Sr2ZrPt3Sb4 (P-4m2), +2.4% biaxial strain in the (001) plane
functional: PBEsol
DOS within ~0.2 eV of EF: 0.441 states/eV per atom
avg. in-plane stress (+ = tension): 2.207 GPa